| crystal | space group | case | functional | remark | result |
|---|---|---|---|---|---|
| Na3AgAu2C6 | No. 12 | - | r2SCAN | - | polycrystalline shear wave velocity 2.168 km s⁻¹; Debye characteristic temperature from elastic data 274.2 K |
| InGa2Te3 | No. 12 | 2D sheet, 1L | HSE06+D3 | - | computed bandgap energy 2.06 eV |
| Y2PtTe | No. 166 | (11-20)-oriented surface, d_slab = 4.1 Å | HSE06 | - | computed bandgap energy 0.22 eV |
| GeSi3C | No. 166 | - | PET-OMat-S (machine-learned potential) | - | lowest zone-center optical phonon frequency (negative if imaginary) 73.13 cm-1 |
| InGaSb2 | No. 26 | (010)-oriented surface, d_slab = 7.7 Å | HISS | doubtful: it includes the strain energy of another functional's geometry | surface energy 0.47 J/m2 |
| K3Cl2I | No. 164 | (11-20)-oriented surface, d_slab = 9.2 Å | N12-SX | - | IP 5.79 eV |
| TaSi2 | No. 153 | Mo(Ta), 1 out of 9 | PBEsol | - | electronic density of states near the Fermi level (within about 0.4 eV) 0.303 states/eV per atom |
| TaNbW4Mo2 | No. 115 | B(i) (q = 0), 32-atom simulation cell, with respect to the elemental phases | TM | doubtful: it includes the strain energy of another functional's geometry | formation energy 1.77 eV |